Simulation summary

r²SCAN+rVV10 gives a free-standing (010) slab of polar orthorhombic (Pca21) Hf0.5Zr0.5O2 with 6 cation layers ([001] polar axis, Hf and Zr on alternating atomic planes, H2O adsorbed on both surfaces at 2 per 27 Å² each) (remark: not checked against measurements) a surface stress σs parallel to the 5.06 Å side of the cell (+ tensile, − compressive) of -1.16 N/m, a surface stress perpendicular to the 5.06 Å cell edge (tensile positive) of -1.62 N/m and an absolute shear surface stress along the 5.06 Å lattice vector of 0.13 N/m.